Mg4Au3Cu (space group R-3m)
functional: DFT (PBEsol)
density of states within about 0.4 eV of the Fermi level: 0.286 states/eV per atom

SnGeBi4Te8 (space group P2/m), 2D sheet, 1 layer thick
functional: r2SCAN+rVV10
ionization potential: 5.08 eV

AuTlSb (space group Pna21), neutral Tl-on-Sb antisite (site 2 of 2), 24-atom cell
functional: rev-vdW-DF2
density of states within about 0.4 eV of the Fermi level: 0.361 states/eV per atom

TiNb3C2As2 (space group P3m1)
functional: PET-MAD-S 1.6 (machine-learned potential)
formation energy: -0.86 eV/atom

Ca2Pd4InSb3 (space group P-4m2), neutral Pd-on-Ca antisite, 30-atom cell, from the pure elements
functional: MACE-MPA-0 (machine-learned potential)
formation energy: 2.76 eV

Cd4ZnS4Te (space group R3m), (11-20) surface plane, 8.3-Å-thick slab
functional: vdW-DF-cx
electron affinity: 3.98 eV

FeCo3Ni8 (space group P-31m), (10-10) surface plane, 7.4-Å-thick slab
functional: HSE06 hybrid DFT
remark: doubtful: the cells may be in different spin or electronic states, so their differences needn't come from the stated change
magnetic moment: 1.36 μB/atom

LaH2Cl, neutral vacancy on the lanthanum sublattice in a sheet, relative to the pure elements, supercell of 72 atoms
functional: WC
remark: doubtful: it includes the strain energy of another functional's geometry
formation energy: 8.88 eV

hexagonal C40 titanium disilicide, (0001) surface plane, 8.7-Å-thick slab
functional: DFT (PBEsol)
density of states within about 0.2 eV of the Fermi level: 0.490 states/eV per atom

Pd2AsTe, thin film exposing the (11-20) face, thickness: approx. 8 Å
functional: DFT-LDA
work function: 5.05 eV

Mg3Au2Zn4 (space group C2/m)
functional: r2SCAN meta-GGA
volume: 17.6 Å³/atom

GaAlSe3 (space group R3c)
functional: SevenNet-0 (machine-learned potential)
lowest optical phonon at the zone centre (negative if imaginary): 27.87 cm⁻¹